| compound | symmetry | system | measured | theory | remark | result |
|---|---|---|---|---|---|---|
| Fe2PtNi (11-20) surface | R-3m, #166 | 7.8 Å thick film | - | HSE12s | - | calculated E_gap 0.00 eV |
| ZrTiSe4 | P2/m, #10 | substitutional Bi on the Zr site, 1 out of 4 | - | LDA | - | density of states N(E) averaged over approximately E_F ± 0.4 eV 0.270 states/eV per atom |
| La5CS4 | - | (110) film, about 13 Å thick ({210} on the underlying cubic axes) | - | PBEsol | - | calculated E_gap 0.00 eV |
| MgSc2B6 (10-10) surface | P6/mmm, #191 | 18.6 Å thick film | - | WC | - | calculated E_gap 0.00 eV |
| IrRhNi2 | P4mm, #99 | substitutional Cu on the Ni site (next to 4 Ir and 8 Ni), 1 out of 16 | - | PBEsol | - | substitution energy 0.18 eV |
| Mg3HfMn2N6 | C2/m, #12 | - | - | r2SCAN | not the ground state | transverse acoustic velocity v_T in polycrystalline form 5.005 km/s; elastic-constant Debye temperature T_D 768.7 K |
| Pt3ZrTeSe7 | P3m1, #156 | neutral vacant Pt site (site 3 of 3), 36-atom supercell, referenced to the pure elements | - | HSE06+D3(BJ) | doubtful: it includes the strain energy of another functional's geometry | defect formation energy 3.20 eV |
| CsTiTe2 | C2/c, #15 | neutral native Cs interstitial, 32-site supercell | - | r2SCAN+D3(BJ) | - | net spin magnetisation per cell 9 μB; maximum local spin moment 1.148 μB |
| Fr2ZnCdSbAs | Cm, #8 | - | - | r2SCAN | - | polycrystalline shear modulus in the Voigt-Reuss-Hill approximation 15.27 GPa; VRH Young's modulus 38.25 GPa; largest normal-mode wavenumber at the simulation cell's Brillouin-zone center 215.0 1/cm; mixing energy relative to Fr2ZnCdAs2 and Fr2ZnCdSb2 in the P-6m2 structure 7.167 meV/atom; Poisson's ratio ν_H in the Hill approximation 0.253; polycrystalline longitudinal sound velocity 2.750 km/s |
| Pt2CoNiAl6 | Pm, #6 | - | - | PET-OMat-S (machine-learned potential) | - | polycrystalline shear modulus in the Voigt-Reuss-Hill approximation 70.73 GPa; VRH Young's modulus 181.7 GPa; largest normal-mode wavenumber at the simulation cell's Brillouin-zone center 373.3 1/cm; mixing energy relative to PtNiAl3 and PtCoAl3 in the P21/m structure -3.858 meV/atom; Poisson's ratio ν_H in the Hill approximation 0.284; polycrystalline longitudinal sound velocity 5.641 km/s |
| LiNbO3 | Pm, #6 | substitutional N on the O site (2-fold site), 1 out of 18 | undoped LiNbO3 (R3c): band gap = 4.0 eV (approximate value) | PBEsol | doubtful | calculated widest band gap in the vicinity of the Fermi level 0.791 eV |
| Pd5Cu2Sb | Fmmm | Ga substituting for Sb, 1 in 4 | - | r2SCAN+SOC | doubtful: it includes the strain energy of another functional's geometry | substitution energy -0.27 eV |
| ZrTiNb2N4 | P3m1, #156 | neutral antisite Ti on the Zr sublattice, 32-site supercell | - | WC | - | density of states N(E) averaged over approximately E_F ± 0.4 eV 0.350 states/eV per atom |
| W3MoC4 (100) surface | Imm2, #44 | 4.3 Å thick film | - | r2SCAN | - | WF 4.49 eV |
| Rb2CaBr4 | C2/m | (110) surface, 8.2 Å film | - | r2SCAN | - | surface energy 0.21 J/m2 |
| Sn2SSe3 | Pmn21, #31 | neutral vacant S site, 24-site supercell | - | vdW-DF | - | calculated energy separation between the highest filled and lowest empty states 0.179 eV |
| CeCu2In (110) surface | Fm-3m, #225 | 4.7 Å thick film | - | MACE-MPA-0 (machine-learned potential) | - | surface energy 0.97 J/m2 |
| Ag8Sn (001) surface | I4/mmm, #139 | 6.1 Å thick film | - | r2SCAN+SOC | doubtful | density of states N(E) averaged over approximately E_F ± 0.2 eV 0.237 states/eV per atom |
| rutile PbO2 (001) surface | - | 5.1 Å thick film | - | optPBE-vdW | doubtful: it includes the strain energy of another functional's geometry | surface energy 1.29 J/m2 |
| ScPd | - | slab cut parallel to the (110) plane, ca. 9 Å thick, outermost scandium exchanged for hafnium | - | PBEsol | - | density of states N(E) averaged over approximately E_F ± 0.2 eV 0.845 states/eV per atom |
| NaMnCl3 | R-3, #148 | - | - | PBEsol+DMFT | - | largest long-lived d-shell local moment in the paramagnetic state 4.876 μB; largest unscreened (instantaneous) d-shell local moment 4.888 μB |
| avogadrite (KBF4) | Pnma | (100) surface, 8.6 Å film | - | HSE06 | - | mean NN distance 1.605 Å; slab thickness between the outermost nuclei 8.059 Å; shortest nearest-neighbor distance 1.382 Å |
| SrLaAgSe3 | Cmcm, #63 | neutral interstitial H atom, 36-site supercell | - | r2SCAN | - | largest displacement magnitude among host-lattice atoms 0.099 Å |
| Hf2Ta3Sb4 | Cm, #8 | - | - | PET-MAD-S 1.6 (machine-learned potential) | - | polycrystalline shear modulus in the Voigt-Reuss-Hill approximation 50.70 GPa; VRH Young's modulus 131.2 GPa; largest normal-mode wavenumber at the simulation cell's Brillouin-zone center 207.8 1/cm; mixing energy relative to Hf5Sb4 and Ta5Sb4 in the I4/m structure 39.42 meV/atom; Poisson's ratio ν_H in the Hill approximation 0.293; polycrystalline longitudinal sound velocity 3.864 km/s |